Relaxed structures from a DFT study of Al substituting for Si at the coincidence interface of Si-terminated CoSi2(111) with bcc Ta(110)

They can include metastable forms and reference structures, such as a clean host or a free molecule. Learned potentials proposed many of the starting structures, and made any amorphous part.

A periodic cell (AlCo40Si79Ta64), relaxed in r2SCAN with the first 46 atoms held:
184
Lattice="-7.5171 6.51 0 -11.2757 -6.51 0 -0.9638 0.3663 21.6601" pbc="T T T"
Co -14.222 -3.535 0.444
Co -8.584 -0.28 0.444
Si -12.315 -4.67 0.644
Si -6.677 -1.415 0.644
Si -8.768 -4.629 0.677
Si -3.13 -1.374 0.677
Si -12.531 1.862 0.696
Si -6.893 5.117 0.696
Si -10.67 -1.389 0.8
Si -14.338 -1.29 0.833
Si -5.032 1.866 0.8
Si -8.7 1.965 0.833
Ta -9.664 -2.753 18.799
Ta -4.026 0.502 18.799
Ta -12.078 1.443 18.819
Ta -6.44 4.698 18.819
Ta -12.563 -4.245 18.931
Ta -6.924 -0.99 18.931
Ta -17.401 0.978 18.903
Ta -14.606 2.638 18.903
Ta -11.763 4.233 18.903
Ta -8.968 5.893 18.903
Ta -15.198 -3.142 18.991
Ta -12.2 -1.425 18.959
Ta -14.822 -0.315 18.952
Ta -9.559 0.113 18.991
Ta -6.562 1.83 18.959
Ta -9.183 2.94 18.952
Si -11.538 -5.493 20.914
Si -13.61 -2.161 20.919
Si -5.9 -2.238 20.914
Si -7.972 1.094 20.919
Si -15.421 1.192 20.938
Si -9.783 4.447 20.938
Si -9.727 -1.806 21.067
Si -11.273 0.977 21.098
Si -4.089 1.449 21.067
Si -5.635 4.232 21.098
Co -11.519 -3.186 21.329
Co -5.881 0.069 21.329
Co -7.893 -3.146 21.434
Co -13.409 0.112 21.387
Co -2.255 0.109 21.434
Co -7.771 3.367 21.387
Co -17.198 -0.037 21.517
Co -11.56 3.218 21.517
Si -10.668 -3.491 2.184
Si -6.947 -3.497 2.171
Si -16.325 -0.262 2.224
Si -12.572 -0.229 2.23
Si -5.03 -0.239 2.18
Si -1.312 -0.239 2.169
Si -10.685 2.993 2.225
Si -6.937 3.024 2.232
Si -14.585 -3.44 2.571
Si -8.949 -0.181 2.571
Co -8.827 -4.581 2.948
Co -12.61 -4.517 2.869
Co -6.974 -1.262 2.866
Co -3.19 -1.325 2.948
Co -12.605 1.934 2.96
Co -6.972 5.19 2.955
Co -10.782 -1.353 3.069
Co -14.457 -1.266 3.114
Co -5.144 1.896 3.064
Co -8.822 1.989 3.123
Si -10.728 -5.662 3.714
Si -5.09 -2.404 3.709
Si -8.824 -2.422 3.76
Si -3.187 0.834 3.765
Si -14.467 0.888 3.825
Si -8.831 4.146 3.827
Si -5.129 4.144 3.838
Si -12.613 -2.39 3.905
Si -10.764 0.89 3.859
Si -6.975 0.865 3.905
Si -12.598 -4.569 5.216
Si -6.961 -1.312 5.213
Si -8.812 -4.598 5.258
Si -3.173 -1.337 5.258
Si -12.625 1.917 5.292
Si -5.112 1.97 5.349
Si -6.989 5.17 5.289
Si -14.482 -1.299 5.404
Si -10.751 -1.281 5.354
Si -8.842 1.959 5.412
Co -10.753 -5.694 6.004
Co -5.116 -2.435 5.995
Co -8.792 -2.35 6.042
Co -3.15 0.903 6.051
Co -5.11 4.13 6.114
Co -14.487 0.874 6.158
Co -10.749 0.879 6.168
Co -8.854 4.128 6.161
Co -12.597 -2.442 6.254
Co -6.961 0.812 6.256
Si -10.623 -3.521 6.54
Si -4.985 -0.266 6.546
Si -14.55 -3.464 6.931
Si -7.002 -3.472 6.884
Si -16.404 -0.193 6.906
Si -12.63 -0.209 6.945
Si -8.909 -0.211 6.932
Si -1.361 -0.222 6.896
Si -10.773 3.071 6.895
Si -6.987 3.053 6.954
Si -10.866 -5.667 8.293
Si -5.245 -2.406 8.283
Si -8.908 -2.31 8.31
Si -3.258 0.945 8.324
Si -14.567 0.949 8.421
Si -10.815 0.928 8.436
Si -8.926 4.191 8.429
Si -12.907 -2.29 8.478
Si -7.27 0.969 8.478
Al -5.153 4.171 8.471
Co -10.995 -3.416 8.662
Co -5.358 -0.159 8.67
Co -12.645 -0.186 9.338
Co -16.495 0.012 9.323
Co -10.877 3.217 9.264
Co -7.135 -3.443 9.391
Co -9.028 -0.158 9.442
Co -1.492 -0.203 9.4
Co -7.064 3.035 9.394
Co -14.589 -3.449 9.504
Si -9.281 -4.279 9.695
Si -10.819 -1.533 9.711
Si -3.637 -1.053 9.678
Si -5.171 1.742 9.697
Si -12.643 1.983 9.84
Si -7.003 5.239 9.846
Si -12.537 -4.446 9.872
Si -6.932 -1.171 9.854
Si -14.627 -1.099 9.873
Si -9.041 2.141 9.867
Ta -10.98 -3.442 11.802
Ta -8.347 -1.903 11.813
Ta -5.35 -0.183 11.783
Ta -18.874 0.239 11.826
Ta -7.988 0.918 11.842
Ta -2.707 1.345 11.825
Ta -13.246 3.496 11.822
Ta -13.613 -2.348 11.858
Ta -16.297 -1.054 11.864
Ta -13.461 0.538 11.872
Ta -10.673 2.206 11.885
Ta -7.829 3.796 11.873
Ta -10.884 -0.574 11.975
Ta -15.98 1.737 11.963
Ta -5.244 2.678 11.967
Ta -10.351 4.995 11.958
Ta -12.499 -4.306 14.197
Ta -9.681 -2.676 14.215
Ta -12.282 -1.467 14.238
Ta -6.864 -1.047 14.188
Ta -14.862 -0.248 14.246
Ta -9.432 0.172 14.25
Ta -4.049 0.576 14.214
Ta -17.445 0.973 14.217
Ta -12.042 1.378 14.243
Ta -6.645 1.79 14.232
Ta -14.607 2.625 14.23
Ta -9.226 3.007 14.249
Ta -11.811 4.23 14.216
Ta -6.401 4.634 14.24
Ta -8.971 5.877 14.228
Ta -15.073 -3.089 14.252
Ta -11.115 -3.499 16.529
Ta -8.264 -1.862 16.542
Ta -5.478 -0.245 16.525
Ta -18.84 0.173 16.531
Ta -13.455 0.557 16.55
Ta -2.627 1.391 16.543
Ta -16.024 1.801 16.538
Ta -13.203 3.428 16.532
Ta -7.818 3.812 16.549
Ta -10.387 5.056 16.538
Ta -13.684 -2.28 16.587
Ta -16.255 -1.049 16.561
Ta -10.862 -0.651 16.566
Ta -8.046 0.976 16.586
Ta -10.618 2.206 16.562
Ta -5.226 2.603 16.564

A periodic cell (AlCo40Si79Ta64), relaxed in r2SCAN with the first 46 atoms held:
184
Lattice="-7.5171 6.51 0 -11.2757 -6.51 0 -0.9638 0.3663 21.6601" pbc="T T T"
Co -14.222 -3.535 0.444
Co -8.584 -0.28 0.444
Si -12.315 -4.67 0.644
Si -6.677 -1.415 0.644
Si -8.768 -4.629 0.677
Si -3.13 -1.374 0.677
Si -12.531 1.862 0.696
Si -6.893 5.117 0.696
Si -10.67 -1.389 0.8
Si -14.338 -1.29 0.833
Si -5.032 1.866 0.8
Si -8.7 1.965 0.833
Ta -9.664 -2.753 18.799
Ta -4.026 0.502 18.799
Ta -12.078 1.443 18.819
Ta -6.44 4.698 18.819
Ta -12.563 -4.245 18.931
Ta -6.924 -0.99 18.931
Ta -17.401 0.978 18.903
Ta -14.606 2.638 18.903
Ta -11.763 4.233 18.903
Ta -8.968 5.893 18.903
Ta -15.198 -3.142 18.991
Ta -12.2 -1.425 18.959
Ta -14.822 -0.315 18.952
Ta -9.559 0.113 18.991
Ta -6.562 1.83 18.959
Ta -9.183 2.94 18.952
Si -11.538 -5.493 20.914
Si -13.61 -2.161 20.919
Si -5.9 -2.238 20.914
Si -7.972 1.094 20.919
Si -15.421 1.192 20.938
Si -9.783 4.447 20.938
Si -9.727 -1.806 21.067
Si -11.273 0.977 21.098
Si -4.089 1.449 21.067
Si -5.635 4.232 21.098
Co -11.519 -3.186 21.329
Co -5.881 0.069 21.329
Co -7.893 -3.146 21.434
Co -13.409 0.112 21.387
Co -2.255 0.109 21.434
Co -7.771 3.367 21.387
Co -17.198 -0.037 21.517
Co -11.56 3.218 21.517
Si -10.669 -3.489 2.182
Si -6.946 -3.493 2.171
Si -16.322 -0.258 2.223
Si -12.575 -0.228 2.233
Si -5.036 -0.231 2.182
Si -1.312 -0.237 2.17
Si -10.688 2.995 2.225
Si -6.938 3.027 2.232
Si -14.59 -3.433 2.571
Si -8.952 -0.184 2.571
Co -8.826 -4.576 2.946
Co -12.615 -4.513 2.865
Co -6.976 -1.26 2.868
Co -3.197 -1.319 2.94
Co -12.605 1.936 2.962
Co -6.966 5.194 2.953
Co -10.785 -1.352 3.071
Co -14.461 -1.264 3.121
Co -5.148 1.907 3.071
Co -8.824 1.986 3.117
Si -10.729 -5.657 3.706
Si -5.092 -2.402 3.713
Si -8.825 -2.418 3.762
Si -3.19 0.838 3.759
Si -14.469 0.893 3.825
Si -8.834 4.152 3.797
Si -12.616 -2.388 3.905
Si -10.766 0.89 3.863
Si -6.977 0.866 3.906
Si -5.128 4.149 3.86
Si -12.601 -4.565 5.211
Si -6.963 -1.31 5.216
Si -3.18 -1.334 5.25
Si -8.811 -4.587 5.255
Si -12.624 1.921 5.295
Si -6.989 5.179 5.285
Si -14.489 -1.295 5.408
Si -10.755 -1.279 5.356
Si -8.851 1.952 5.409
Si -5.122 1.98 5.357
Co -10.752 -5.683 5.992
Co -5.12 -2.434 6.005
Co -8.795 -2.344 6.046
Co -3.16 0.916 6.042
Co -8.855 4.127 6.094
Co -14.49 0.877 6.155
Co -10.754 0.876 6.176
Co -5.116 4.138 6.171
Co -12.605 -2.441 6.253
Co -6.963 0.815 6.258
Si -10.628 -3.516 6.541
Si -4.984 -0.26 6.545
Si -14.554 -3.461 6.934
Si -7.008 -3.47 6.887
Si -16.413 -0.18 6.893
Si -12.633 -0.206 6.949
Si -8.91 -0.206 6.942
Si -1.363 -0.216 6.868
Si -10.767 3.071 6.906
Si -7.004 3.057 6.955
Si -10.887 -5.658 8.285
Si -5.245 -2.424 8.295
Si -8.911 -2.309 8.316
Si -3.266 0.951 8.313
Si -14.573 0.946 8.417
Al -8.937 4.221 8.446
Si -5.182 4.189 8.44
Si -12.914 -2.285 8.471
Si -10.82 0.927 8.451
Si -7.253 0.975 8.482
Co -11 -3.406 8.663
Co -5.35 -0.18 8.67
Co -12.658 -0.203 9.346
Co -16.504 -0.033 9.259
Co -10.914 3.176 9.318
Co -7.149 -3.451 9.392
Co -9.018 -0.152 9.448
Co -1.492 -0.105 9.425
Co -6.965 3.042 9.401
Co -14.675 -3.391 9.456
Si -9.287 -4.304 9.681
Si -10.817 -1.523 9.709
Si -3.607 -1.062 9.661
Si -5.158 1.699 9.724
Si -12.672 1.956 9.848
Si -7.004 5.253 9.842
Si -12.572 -4.387 9.874
Si -6.931 -1.179 9.856
Si -14.652 -1.09 9.867
Si -9.005 2.143 9.87
Ta -10.982 -3.442 11.8
Ta -13.621 -2.348 11.843
Ta -8.34 -1.918 11.816
Ta -5.336 -0.205 11.787
Ta -18.877 0.244 11.829
Ta -7.975 0.899 11.847
Ta -2.71 1.345 11.82
Ta -13.234 3.479 11.822
Ta -16.306 -1.066 11.87
Ta -13.458 0.525 11.888
Ta -10.659 2.189 11.877
Ta -7.816 3.784 11.86
Ta -10.337 4.989 11.946
Ta -10.877 -0.587 11.981
Ta -15.982 1.727 11.954
Ta -5.246 2.668 11.983
Ta -12.498 -4.311 14.196
Ta -9.679 -2.684 14.216
Ta -12.281 -1.473 14.238
Ta -6.858 -1.058 14.19
Ta -14.863 -0.255 14.248
Ta -4.043 0.569 14.214
Ta -17.445 0.968 14.215
Ta -12.037 1.372 14.245
Ta -6.642 1.78 14.237
Ta -14.605 2.616 14.227
Ta -9.219 3.001 14.247
Ta -11.803 4.222 14.212
Ta -6.4 4.626 14.239
Ta -8.97 5.871 14.227
Ta -15.068 -3.092 14.253
Ta -9.428 0.163 14.251
Ta -11.113 -3.503 16.527
Ta -8.262 -1.867 16.541
Ta -5.476 -0.249 16.526
Ta -18.839 0.169 16.53
Ta -2.626 1.389 16.543
Ta -16.022 1.798 16.537
Ta -13.201 3.424 16.531
Ta -7.817 3.809 16.549
Ta -10.386 5.053 16.536
Ta -13.682 -2.283 16.588
Ta -16.254 -1.053 16.561
Ta -10.861 -0.654 16.566
Ta -13.454 0.553 16.55
Ta -8.044 0.972 16.586
Ta -10.616 2.204 16.562
Ta -5.225 2.6 16.566

A periodic cell (AlCo40Si79Ta64), relaxed in r2SCAN with the first 46 atoms held:
184
Lattice="-7.5171 6.51 0 -11.2757 -6.51 0 -0.9638 0.3663 21.6601" pbc="T T T"
Co -14.222 -3.535 0.444
Co -8.584 -0.28 0.444
Si -12.315 -4.67 0.644
Si -6.677 -1.415 0.644
Si -8.768 -4.629 0.677
Si -3.13 -1.374 0.677
Si -12.531 1.862 0.696
Si -6.893 5.117 0.696
Si -10.67 -1.389 0.8
Si -14.338 -1.29 0.833
Si -5.032 1.866 0.8
Si -8.7 1.965 0.833
Ta -9.664 -2.753 18.799
Ta -4.026 0.502 18.799
Ta -12.078 1.443 18.819
Ta -6.44 4.698 18.819
Ta -12.563 -4.245 18.931
Ta -6.924 -0.99 18.931
Ta -17.401 0.978 18.903
Ta -14.606 2.638 18.903
Ta -11.763 4.233 18.903
Ta -8.968 5.893 18.903
Ta -15.198 -3.142 18.991
Ta -12.2 -1.425 18.959
Ta -14.822 -0.315 18.952
Ta -9.559 0.113 18.991
Ta -6.562 1.83 18.959
Ta -9.183 2.94 18.952
Si -11.538 -5.493 20.914
Si -13.61 -2.161 20.919
Si -5.9 -2.238 20.914
Si -7.972 1.094 20.919
Si -15.421 1.192 20.938
Si -9.783 4.447 20.938
Si -9.727 -1.806 21.067
Si -11.273 0.977 21.098
Si -4.089 1.449 21.067
Si -5.635 4.232 21.098
Co -11.519 -3.186 21.329
Co -5.881 0.069 21.329
Co -7.893 -3.146 21.434
Co -13.409 0.112 21.387
Co -2.255 0.109 21.434
Co -7.771 3.367 21.387
Co -17.198 -0.037 21.517
Co -11.56 3.218 21.517
Si -10.664 -3.487 2.179
Si -6.945 -3.493 2.171
Si -16.325 -0.259 2.225
Si -12.574 -0.227 2.233
Si -5.032 -0.234 2.183
Si -1.309 -0.237 2.169
Si -10.685 2.992 2.223
Si -6.938 3.03 2.231
Si -14.588 -3.431 2.57
Si -8.946 -0.179 2.572
Co -8.825 -4.576 2.948
Co -12.608 -4.507 2.858
Co -6.972 -1.26 2.868
Co -3.189 -1.328 2.94
Co -12.604 1.937 2.962
Co -6.97 5.195 2.961
Co -14.461 -1.263 3.122
Co -10.78 -1.349 3.069
Co -5.148 1.907 3.066
Co -8.82 1.99 3.121
Si -10.727 -5.654 3.711
Si -5.088 -2.401 3.716
Si -3.181 0.836 3.732
Si -8.822 -2.416 3.764
Si -14.467 0.894 3.825
Si -8.831 4.146 3.826
Si -12.612 -2.382 3.902
Si -10.763 0.894 3.86
Si -6.974 0.867 3.908
Si -5.129 4.149 3.858
Si -12.591 -4.557 5.202
Si -6.955 -1.307 5.217
Si -8.811 -4.588 5.258
Si -3.175 -1.331 5.252
Si -12.624 1.927 5.293
Si -6.991 5.18 5.292
Si -14.486 -1.293 5.408
Si -10.749 -1.273 5.355
Si -8.843 1.96 5.41
Si -5.115 1.976 5.353
Co -10.752 -5.683 6.004
Co -5.115 -2.426 6.008
Co -8.791 -2.343 6.049
Co -3.148 0.911 5.982
Co -14.486 0.878 6.155
Co -10.749 0.888 6.168
Co -8.848 4.13 6.159
Co -5.118 4.143 6.166
Co -12.596 -2.43 6.253
Co -6.965 0.811 6.257
Si -10.624 -3.511 6.545
Si -4.962 -0.243 6.571
Si -14.547 -3.458 6.907
Si -7.003 -3.469 6.885
Si -16.407 -0.177 6.899
Si -12.626 -0.2 6.948
Si -8.914 -0.208 6.938
Si -1.367 -0.215 6.877
Si -10.767 3.079 6.9
Si -6.988 3.047 6.952
Si -10.888 -5.68 8.299
Si -5.244 -2.423 8.297
Si -8.917 -2.315 8.317
Al -3.225 0.96 8.328
Si -10.811 0.934 8.438
Si -14.56 0.951 8.415
Si -8.922 4.2 8.426
Si -5.169 4.186 8.439
Si -12.918 -2.283 8.479
Si -7.271 0.964 8.48
Co -11.014 -3.427 8.668
Co -5.392 -0.193 8.69
Co -12.639 -0.181 9.342
Co -16.491 -0.027 9.265
Co -7.008 3.057 9.345
Co -10.861 3.207 9.269
Co -7.147 -3.457 9.399
Co -14.682 -3.342 9.505
Co -1.445 -0.25 9.467
Co -9.039 -0.154 9.454
Si -9.289 -4.305 9.684
Si -10.826 -1.541 9.713
Si -3.639 -1.062 9.686
Si -5.175 1.717 9.71
Si -12.642 1.986 9.843
Si -12.583 -4.439 9.863
Si -6.954 -1.185 9.87
Si -14.633 -1.065 9.875
Si -9.004 2.154 9.865
Si -6.96 5.222 9.853
Ta -10.991 -3.454 11.793
Ta -8.353 -1.918 11.827
Ta -5.357 -0.198 11.794
Ta -18.868 0.231 11.83
Ta -7.988 0.905 11.848
Ta -2.722 1.338 11.811
Ta -13.247 3.486 11.831
Ta -13.617 -2.345 11.851
Ta -16.287 -1.068 11.879
Ta -13.454 0.539 11.88
Ta -10.664 2.193 11.875
Ta -7.83 3.795 11.868
Ta -10.883 -0.585 11.978
Ta -15.982 1.726 11.955
Ta -5.26 2.673 11.979
Ta -10.35 4.984 11.966
Ta -12.504 -4.312 14.19
Ta -9.687 -2.686 14.217
Ta -12.283 -1.473 14.236
Ta -6.866 -1.056 14.195
Ta -14.861 -0.255 14.249
Ta -4.049 0.571 14.213
Ta -17.447 0.968 14.213
Ta -12.04 1.374 14.243
Ta -6.647 1.782 14.237
Ta -14.611 2.617 14.23
Ta -9.225 3.003 14.245
Ta -11.811 4.223 14.219
Ta -6.402 4.627 14.24
Ta -8.973 5.874 14.23
Ta -15.071 -3.094 14.252
Ta -9.434 0.164 14.252
Ta -11.116 -3.503 16.528
Ta -8.265 -1.866 16.543
Ta -5.478 -0.248 16.528
Ta -18.84 0.17 16.53
Ta -2.628 1.389 16.541
Ta -16.025 1.798 16.538
Ta -13.203 3.425 16.533
Ta -7.818 3.809 16.549
Ta -10.387 5.053 16.538
Ta -13.684 -2.283 16.588
Ta -16.256 -1.053 16.563
Ta -10.863 -0.654 16.567
Ta -13.456 0.553 16.551
Ta -8.047 0.972 16.586
Ta -10.618 2.204 16.562
Ta -5.226 2.601 16.565

A periodic cell (AlCo40Si79Ta64), relaxed in r2SCAN with the first 46 atoms held:
184
Lattice="-7.5171 6.51 0 -11.2757 -6.51 0 -0.9638 0.3663 21.6601" pbc="T T T"
Co -14.222 -3.535 0.444
Co -8.584 -0.28 0.444
Si -12.315 -4.67 0.644
Si -6.677 -1.415 0.644
Si -8.768 -4.629 0.677
Si -3.13 -1.374 0.677
Si -12.531 1.862 0.696
Si -6.893 5.117 0.696
Si -10.67 -1.389 0.8
Si -14.338 -1.29 0.833
Si -5.032 1.866 0.8
Si -8.7 1.965 0.833
Ta -9.664 -2.753 18.799
Ta -4.026 0.502 18.799
Ta -12.078 1.443 18.819
Ta -6.44 4.698 18.819
Ta -12.563 -4.245 18.931
Ta -6.924 -0.99 18.931
Ta -17.401 0.978 18.903
Ta -14.606 2.638 18.903
Ta -11.763 4.233 18.903
Ta -8.968 5.893 18.903
Ta -15.198 -3.142 18.991
Ta -12.2 -1.425 18.959
Ta -14.822 -0.315 18.952
Ta -9.559 0.113 18.991
Ta -6.562 1.83 18.959
Ta -9.183 2.94 18.952
Si -11.538 -5.493 20.914
Si -13.61 -2.161 20.919
Si -5.9 -2.238 20.914
Si -7.972 1.094 20.919
Si -15.421 1.192 20.938
Si -9.783 4.447 20.938
Si -9.727 -1.806 21.067
Si -11.273 0.977 21.098
Si -4.089 1.449 21.067
Si -5.635 4.232 21.098
Co -11.519 -3.186 21.329
Co -5.881 0.069 21.329
Co -7.893 -3.146 21.434
Co -13.409 0.112 21.387
Co -2.255 0.109 21.434
Co -7.771 3.367 21.387
Co -17.198 -0.037 21.517
Co -11.56 3.218 21.517
Si -10.67 -3.491 2.183
Si -6.95 -3.496 2.169
Si -16.324 -0.264 2.225
Si -12.575 -0.232 2.231
Si -5.032 -0.234 2.182
Si -1.307 -0.24 2.169
Si -10.686 2.994 2.225
Si -6.937 3.024 2.234
Si -14.589 -3.442 2.571
Si -8.955 -0.179 2.57
Co -8.827 -4.58 2.946
Co -12.613 -4.518 2.868
Co -6.981 -1.258 2.859
Co -3.187 -1.321 2.942
Co -12.606 1.932 2.958
Co -6.967 5.187 2.96
Co -10.786 -1.353 3.07
Co -14.46 -1.272 3.118
Co -5.147 1.9 3.071
Co -8.825 1.99 3.123
Si -10.729 -5.661 3.708
Si -5.094 -2.4 3.681
Si -8.827 -2.42 3.758
Si -3.189 0.833 3.766
Si -14.469 0.885 3.818
Si -8.832 4.147 3.827
Si -12.614 -2.393 3.906
Si -10.765 0.889 3.862
Si -6.979 0.866 3.906
Si -5.127 4.141 3.861
Si -12.603 -4.572 5.215
Si -6.961 -1.311 5.21
Si -8.811 -4.596 5.253
Si -3.175 -1.334 5.255
Si -12.625 1.908 5.292
Si -6.986 5.17 5.292
Si -14.483 -1.307 5.406
Si -10.753 -1.281 5.355
Si -8.85 1.96 5.412
Si -5.116 1.966 5.359
Co -5.111 -2.439 5.94
Co -10.754 -5.694 5.994
Co -8.798 -2.35 6.041
Co -14.492 0.859 6.147
Co -3.16 0.905 6.053
Co -10.746 0.874 6.174
Co -8.85 4.132 6.159
Co -5.111 4.129 6.17
Co -12.599 -2.446 6.257
Co -6.966 0.818 6.253
Si -10.624 -3.525 6.537
Si -4.993 -0.286 6.568
Si -7.007 -3.484 6.849
Si -14.546 -3.465 6.935
Si -16.409 -0.187 6.893
Si -12.627 -0.206 6.946
Si -8.906 -0.217 6.938
Si -1.367 -0.217 6.887
Si -10.772 3.073 6.902
Si -6.992 3.051 6.947
Si -10.878 -5.662 8.28
Al -5.253 -2.423 8.302
Si -8.902 -2.325 8.318
Si -3.268 0.957 8.325
Si -10.801 0.938 8.447
Si -14.56 0.952 8.412
Si -8.922 4.206 8.425
Si -5.168 4.194 8.439
Si -12.909 -2.272 8.475
Si -7.266 0.975 8.475
Co -11.013 -3.414 8.655
Co -5.354 -0.112 8.698
Co -12.643 -0.183 9.34
Co -16.498 -0.03 9.265
Co -7 3.079 9.34
Co -10.805 3.208 9.317
Co -7.185 -3.486 9.441
Co -1.485 -0.181 9.393
Co -14.657 -3.381 9.46
Co -9.02 -0.157 9.451
Si -9.315 -4.304 9.694
Si -10.814 -1.532 9.707
Si -3.621 -1.045 9.676
Si -5.166 1.757 9.723
Si -12.626 1.982 9.843
Si -6.996 5.246 9.84
Si -12.573 -4.42 9.857
Si -6.936 -1.177 9.852
Si -14.64 -1.081 9.867
Si -8.974 2.142 9.872
Ta -10.996 -3.44 11.797
Ta -13.623 -2.334 11.848
Ta -8.351 -1.907 11.818
Ta -5.341 -0.184 11.783
Ta -18.878 0.241 11.824
Ta -2.706 1.355 11.818
Ta -13.239 3.5 11.807
Ta -16.3 -1.05 11.874
Ta -13.462 0.552 11.87
Ta -7.976 0.9 11.857
Ta -10.652 2.204 11.874
Ta -7.818 3.791 11.87
Ta -10.887 -0.575 11.972
Ta -15.988 1.742 11.96
Ta -5.241 2.684 11.992
Ta -10.334 5.001 11.959
Ta -12.501 -4.303 14.193
Ta -9.685 -2.677 14.215
Ta -12.282 -1.463 14.235
Ta -6.86 -1.05 14.19
Ta -14.861 -0.243 14.245
Ta -4.043 0.578 14.213
Ta -17.446 0.976 14.216
Ta -12.04 1.381 14.239
Ta -6.643 1.786 14.241
Ta -14.608 2.628 14.224
Ta -9.221 3.009 14.247
Ta -11.808 4.229 14.209
Ta -6.4 4.634 14.241
Ta -8.968 5.879 14.23
Ta -15.067 -3.082 14.256
Ta -9.433 0.168 14.251
Ta -11.115 -3.499 16.527
Ta -8.264 -1.863 16.541
Ta -5.476 -0.245 16.526
Ta -18.84 0.173 16.532
Ta -13.454 0.558 16.548
Ta -2.625 1.393 16.543
Ta -16.023 1.802 16.537
Ta -13.201 3.429 16.529
Ta -7.817 3.812 16.549
Ta -10.387 5.056 16.536
Ta -13.682 -2.278 16.587
Ta -16.255 -1.047 16.562
Ta -10.862 -0.65 16.565
Ta -8.045 0.975 16.587
Ta -10.617 2.207 16.561
Ta -5.225 2.604 16.567
